Crystal; Case; Method; Remark; log10 of the equilibrium fractional coverage by the intact molecule at 250 °C, ignoring reactions
non-crystalline HfO2 with 6.7 surface OH groups per square nanometer; "HfCl4 adsorbed on a full inhibitor layer of butyltrihydroxysilane (bound by Si(nBu)(OH)3 + OH* → SiC4H11O3* + H2O; 4.2 per nm²), less one molecule per cell,, 1.19 nm² cell, gas at 10 Pa"; transition-state theory on rev-vdW-DF2//r2SCAN+rVV10; "not checked against measurements; one patch of a glass that a learned potential made; the reference layer relaxed to a lower form; with estimated vibrations"; -0.3